At the r²SCAN level, neutral hydrogen in an interstitial position (H_{i}) in cubic ZnGaBi (space group F-43m) (24-atom cell) shows a largest shift of a host atom of 0.720 Å. At the GGA-PBEsol level, tetragonal CoPdSi(1 0 0) (space group P4/nmm) (3.5 Å film) shows a computed band gap of 0.00 eV. At the GW (G0W0 from r2SCAN) level, a barium-on-calcium substitution (BaCa) in cubic calcium metasilicate perovskite (1 in 8) shows a computed widest gap near the Fermi level of 6.221 eV and a computed gap between filled and empty levels of 6.221 eV. At the rev-vdW-DF2 level, a lanthanum-on-hafnium substitution (LaHf) (site 1 of 2) in monoclinic Hf2ZrTaS8 (space group P2/m) (1 in 4) (remark: doubtful: it includes the strain energy of another functional's geometry) shows a substitution energy of 1.62 eV. According to HISS, orthorhombic Pt4Pd3(0 1 0) (space group Immm) (5.9 Å film) has a density of states within about 0.2 eV of the Fermi level of 1.043 states/eV per atom. At the GGA-PBEsol level, tetragonal RhNi4 (space group I4/m) (remark: without LO-TO splitting) shows a top optical phonon of 262 cm-1. At the HSE level, a neutral platinum vacancy defect (VPt) in orthorhombic Sc3PtC (space group Imma) (30-atom cell) shows a density of states within about 0.4 eV of the Fermi level of 0.565 states/eV per atom. At the HSE level, monoclinic LaY5Sb6(0 1 0) (space group C2/m) (6.5 Å film) (remark: doubtful: it includes the strain energy of another functional's geometry) shows a surface energy of 1.22 J/m2. According to r²SCAN, a hafnium-on-scandium substitution (HfSc) in tetragonal ScAg2Sb (space group P4/mmm) (1 in 8) has a density of states within about 0.4 eV of the Fermi level of 0.292 states/eV per atom. At the MACE-MPA-0 (machine-learned potential) level, a copper-on-nickel substitution (CuNi) in tetragonal TiTaNiAu (space group P4mm) (1 in 8) shows a substitution energy of 0.74 eV. At the PET-MAD-S 1.6 (machine-learned potential) level, monoclinic RaCoN3 (space group C2/m) shows a lowest optical phonon at the zone centre (negative if imaginary) of 59.49 cm⁻¹. According to HLE16, a neutral barium antisite on the strontium site (BaSr) in triclinic BaSr2CrF8 (space group P-1) (36-atom cell) has a net spin moment of the cell of 11.99 μB and a largest spin moment on one atom of 3.918 μB.